Simulation summary

3C-carborundum in F-43m, platinum atom occupying a silicon lattice site (Pt_{Si}), defects of charge +2 at 1 × 10²⁰ cm⁻³, no scattering by free electrons or holes by PBEsol (partly with r2SCAN force constants) + T-matrix and Boltzmann transport (remark: the same calculation in r2SCAN missed its lab check on dopants that give free carriers; the defect's scattering is probably a little low; from a small supercell, whose images affect the defect strongly) -> phonon thermal conductivity degradation (T = 300 K) 68 %, 1/κ_defective − 1/κ_pristine at 300 K 4.3 m K/kW